First-principles data

Zr2KTe3 (#187)
functional: r²SCAN+rVV10
width of the hyperbolic range of photon energy: 0.05 eV
chroma C*: 4
lightness L*: 62
redness a*: 0.00
yellowness b*: 4
least plasma energy over polarisations: 0.66 eV

NaGeNbO5 (#14)
functional: DFT-HSE06
computed band gap: 4.87 eV

NbK2SbO6 (#225)
functional: DFT-r2SCAN
remark: without LO-TO splitting
highest zone-center phonon: 864 cm⁻¹

MgLa2 (#139)
functional: PBEsol with the coupling to phonons
Sommerfeld coefficient γ: 16.93 mJ/(mol K²)